Computed values

HSE06@PBE predicts that ordered Mg₀.₆Cd₀.₂Hg₀.₂S₀.₂Se₀.₈ [Pm] (-1.2% biaxial strain in the (001) plane) has a calculated smallest direct gap of 1.551 eV.
GW (G₀W₀@PBE) gives B1 lithium hydride (-3.6% biaxial strain in the (111) plane) a calculated smallest direct gap of 4.756 eV.